DFT results

Q: What does r2SCAN+rVV10 give for the ligand transfer F* + Al(CH3)3 → CH3* + AlF(CH3)2, which hands CH3 to a top Si atom (originally bonded to 3 O and 1 F) on amorphous-phase SiO2, θ(F) = 4.1 nm⁻² (1.45 nm² cell) (remark: one patch of a glass that a learned potential made)?
A: The qTS(Si) of the reacting atom (Bader) is 3.31 e, the qTS(F) of the reacting atom (Bader) is -0.92 e, the qTS(Al) of the reacting atom (Bader) is 2.43 e and the qTS(C) of the reacting atom (Bader) is -0.81 e.